DFT results

crystal	space group	case	method	remark	ΔE_sub [eV]
Ba3LiO9Ta2	P-3m1, no. 164	Zr atom occupying a Ta lattice site (ZrTa), 1 in 6	r2SCAN+SOC	doubtful: it includes the strain energy of another functional's geometry	2.0
Be2SeTe	I-42d	I substituting for Te, 1 in 16	PBEsol	doubtful	1.4
rhombohedral CuO2Sc	-	Al atom occupying a Cu lattice site (AlCu), 1 in 7	vdW-DF	doubtful: it includes the strain energy of another functional's geometry	-1.0
GaIrTiZn	F-43m, no. 216	Cd atom occupying a Ga lattice site (CdGa), 1 in 8	PBEsol	-	1.0